Computed values

We ran r²SCAN on Zr2FeSi2 [C2/m] and found that its cell volume per atom is 16.3 Å³ per atom.
We ran r²SCAN on a (131) slab of orthorhombic Ta5B6 [Cmmm, No. 65] and found that its work function Φ is 4.37 eV.
We ran HSE06 on huntite-type TbGa3B4O12 and found that its volumetric mass density is 5.21 g/cm^3 and its formation energy with respect to competing phases is 16 meV per atom.
When a (131) slab of monoclinic Sc6SeS5 [C2/m, No. 12] is calculated with r²SCAN+rVV10, the γ_surf is 0.79 J m⁻².
When cubic ZnIr2Mn [Fm-3m, No. 225] is calculated with r²SCAN, the magnetization M is 0.00 μB/atom.
We ran r²SCAN on a neutral O vacancy in Li2CoSn3O8 [R-3m] and found that its total magnetic moment difference (cell with one vacancy minus perfect cell) is 0.00 Bohr magnetons.
We ran r²SCAN on L11 AgPd [R-3m, No. 166] and found that its cell volume per atom is 15.9 Å³ per atom.
When Br_i in rhombohedral TiS2 [R-3m, No. 166] is calculated with a hydrogen-like model (on r²SCAN+rVV10's band mass) (remark: a hydrogen-like estimate), the donor energy level below the bottom of the conduction band is 0.00 eV.
When orthorhombic In2Ba5O2 [Amm2, No. 38] (nonmagnetic calculation) is calculated with r²SCAN+rVV10, the calculated VBM–CBM gap is 0.00 eV.
When hexagonal BaGe3O4 [P-62c, No. 190] is calculated with the study of doping limits (r²SCAN, against HSE06's band edges), the E_CBM − E_pin for n-type doping is 1.22 eV, the p-type Fermi level limit above E_v is 0.67 eV and the lower of the n-type and p-type doping limits is 0.67 eV.
We ran r²SCAN+rVV10 on Hg5SeS4 [P3m1] and found that its ΔH_f is -0.20 eV atom⁻¹.
When tetragonal Pt5Sc6 [I4/mmm, No. 139] is calculated with r²SCAN+rVV10, the ΔH_f is -1.17 eV atom⁻¹.
We ran r²SCAN on hexagonal MoLiN2 [P6_3/mmc, No. 194] and found that its volumetric mass density is 5.72 g/cm^3, its formation energy with respect to competing phases is 98 meV per atom, its cohesive energy (E_coh) is 4.84 eV atom⁻¹ and its density of states at the Fermi level is 0.54 per eV per atom.
We ran r²SCAN on monoclinic W2InLiO8 [C2/c, No. 15] and found that its modulus of rigidity (G) is 52 GPa and its Young's modulus E is 133 GPa.
When tetragonal ScBiO4 [I4_1md, No. 109] is calculated with HSE06, the ΔH_f is -1.96 eV atom⁻¹.
When tetragonal Nb30Hf6C36F [P-4m2, No. 115] (nonmagnetic calculation) is calculated with r²SCAN, the ΔH_f is -0.68 eV atom⁻¹.
When a (001) slab of tetragonal ThAsTe [P4/nmm, No. 129] is calculated with r²SCAN, the γ_surf is 0.26 J m⁻².
We ran RPBE on the (101) surface of MgPd14In [P4/mmm] and found that its ΔE_H (RPBE) is -0.47 eV, its ΔE_O (RPBE) is 1.06 eV and its ΔE_H* − ΔE_O* (RPBE) is -1.53 eV.
When triclinic SbN9 [P-1, No. 2] is calculated with DD-r²SCANH with spin-orbit coupling, the DD-r2SCANH minimum direct gap minus fundamental gap is 0.06 eV.
We ran r²SCAN on tetragonal MoZrO4 [I4_1/amd, No. 141] and found that its calculated VBM–CBM gap is 1.88 eV.
When cubic InAuZr [F-43m, No. 216] is calculated with r²SCAN+rVV10, the K_0 is 123 GPa.
We ran r²SCAN on a (10-12) slab of hexagonal BeZrSi [P6_3/mmc, No. 194] (remark: on (10−12), next to Be and Zr) and found that its adsorption energy ΔE_ads of H2 dissociated into neighboring fragments, calculated with r2SCAN is -2.58 eV.
We ran r²SCAN on Er2(SeO3)3 [P-1] and found that its volumetric mass density is 5.69 g/cm^3 and its formation energy with respect to competing phases is -172 meV per atom.
When Y2Zn3 [Cmcm] is calculated with r²SCAN+rVV10 (remark: the magnetic order is undecided), the largest local moment is 0.17 Bohr magnetons, the magnetisation μ_0M is 0.05 T, the magnitude of the spin polarisation P at the Fermi energy is 20 % and the E(lowest non-FM order) − E(FM) is 2 meV per magnetic atom.